Computed values

## Zn3MgSe4 in P-43m, on the lattice of MgZn3S4
GGA-PBEsol results
calculated band gap: 2.10 eV

## InRhCuHf in F-43m
SG4 results
calculated band gap: 0.00 eV